[r²SCAN+rVV10] K₄Y₃USe₈ (space group R3̄m): calculated Eg^SOC = 0.08 eV